SCAN run on MgTi2C in R-3m finished: calculated band gap = 0.00 eV
vdW-DF2 run on TaMoCN in P3m1, P3m1-ordered, unlike-pair fraction 19% finished: calculated band gap = 0.00 eV
revM11 run on Na2Au2SeS5 in C2 finished: calculated band gap = 7.12 eV
DFT (PBEsol) run on ScHf2Fe9 in R-3m, ε_biax = +4.5% in the (0001) plane finished: calculated band gap = 0.00 eV
HISS run on Mn2Pt10AsP in I4/mmm, FM state finished: calculated band gap = 0.00 eV
GW (G0W0@HSE06) run on Sb7O5F11 in C2, at a pressure of 7.5 GPa finished: calculated band gap = 5.73 eV
TASK run on Be2CuScTe4 in I-42m finished: calculated band gap = 1.71 eV
DFT (PBEsol) run on Ga4BP5 in R3m finished: calculated band gap = 0.66 eV
hybrid DFT (HSE06) run on InGaAl5Sb7 in R3m finished: calculated band gap = 0.97 eV
B1WC run on InGaAl8As4Sb6 in Pm finished: calculated band gap = 0.76 eV
DFT (r2SCAN) run on Fe4Cd3Ge in P4/mmm, keeping the Fe4Al3Ge lattice (remark: doubtful: it relaxed to a cell whose proportions differ from the given one's by over 8%) finished: calculated band gap = 0.00 eV
DFT (r2SCAN) run on Rb2Ag2ZrSe4 in C222, at a pressure of 2 GPa finished: calculated band gap = 2.16 eV
SOGGA run on FeS2I in C2/m finished: calculated band gap = 0.00 eV
DFT-LDA run on MnP-type ZrTe in Pnma, +4.5% shear strain between [010] and [001] finished: calculated band gap = 0.00 eV
vdW-DF2 run on KO2Cl in Cmcm finished: calculated band gap = 1.97 eV
GAM run on PdNi2Ge4 in R-3m finished: calculated band gap = 0.00 eV